AuSeCl (P-1) by optB86b-vdW => theoretical minimum direct band gap 0.710 eV
YGaN2 (P2/m) by PBEsol => theoretical minimum direct band gap 0.905 eV
NiPbO3 (R-3) by HSEsol => theoretical minimum direct band gap 1.976 eV, shear modulus (VRH average) 21.65 GPa, aggregate Young's modulus Y (VRH) 52.42 GPa, elastic stiffness constant C11 167.3 GPa, elastic stiffness constant C12 50.36 GPa, elastic stiffness constant C13 6.93 GPa
BaSr2Zr3O9 (P4/mmm) by HSE06 => theoretical minimum direct band gap 5.175 eV
Cd2Zn2Se3Te (R3m) by M06-SX => theoretical minimum direct band gap 1.398 eV
GaAlN2 (R-3m), at 16 GPa by PBEsol => theoretical minimum direct band gap 3.228 eV
Sr4PBiO (I4mm) by LDA => theoretical minimum direct band gap 1.067 eV
ZnAg2TiS4 (I-4) by HSE06 => theoretical minimum direct band gap 2.536 eV
Li5CuO4 (C2/m), -1.5% biaxial strain in the (100) plane, other dimensions held by LDA+U => theoretical minimum direct band gap 1.577 eV
beta-silicon nitride (P63/m) by r²SCAN => theoretical minimum direct band gap 5.198 eV; vs experiment: Si3N4 (γ, spinel, Fd-3m): band gap 5.05 eV
InHI (Immm) by evGW0@PBEsol => theoretical minimum direct band gap 2.716 eV
SrMg2O3 (Immm) by HSE06 => theoretical minimum direct band gap 4.982 eV
Ge5SSe3Te (R3m), +1% biaxial strain in the (0001) plane by HSEsol => theoretical minimum direct band gap 0.639 eV
B2AsSb (R3m), +3% uniaxial strain along [1-100] by evGW0@r²SCAN => theoretical minimum direct band gap 1.799 eV
Sc2OSeF2 (R-3m) by HSE06 => theoretical minimum direct band gap 2.945 eV
CdI2-type silicon disulfide, +1% uniaxial strain along [11-20], other dimensions held by r²SCAN+D3(BJ) => theoretical minimum direct band gap 2.312 eV
LaTeCl (P63mc) by PBE0@PBE => theoretical minimum direct band gap 4.361 eV
Zn5Se3Te2 (Imm2) by TASK => theoretical minimum direct band gap 2.438 eV
In3Al2As5 (R3m), +1.5% uniaxial strain along [0001] by GW (G0W0@r²SCAN) => theoretical minimum direct band gap 0.959 eV
AlB2N3 (I-4m2), +1.5% biaxial strain in the (110) plane by HSE12 => theoretical minimum direct band gap 5.437 eV
Ag2PbBr4 (C2/m) by GFN1-xTB (tight binding) => theoretical minimum direct band gap 2.771 eV
MgS2 (Pnnm) by HSE06 => theoretical minimum direct band gap 3.114 eV
Na2LaBiS4 (P2/m) by r²SCAN0 => theoretical minimum direct band gap 3.737 eV
RbNaS (P4/nmm) by HSE06 => theoretical minimum direct band gap 3.438 eV
CsLiCdS2 (I-4m2) by HSE06 => theoretical minimum direct band gap 3.204 eV
Al3P2As (P3m1), +0.75% biaxial strain in the (0001) plane by ωB97X => theoretical minimum direct band gap 7.679 eV
Ba3Hf2SnO9 (P-3m1), on the lattice of Ba3Ti2SnO9 by BLYP => theoretical minimum direct band gap 4.861 eV
BaSeSO6 (R3) by HSE12s => theoretical minimum direct band gap 5.787 eV
Mg4SeTe3 (R3m), -1.6% biaxial strain in the (0001) plane by GW (G0W0@r²SCAN) => theoretical minimum direct band gap 3.455 eV
Bi3SbSe6 (R3m) by DD-r²SCANH+SOC (remark: doubtful: the gap is so narrow that the bands may be crossed or inverted) => theoretical minimum direct band gap 0.115 eV
GeSi2 (Imm2) by HSE06 => theoretical minimum direct band gap 1.620 eV
rock-salt BaTe (Fm-3m), -0.75% biaxial strain in the (001) plane by RS-DDH => theoretical minimum direct band gap 2.915 eV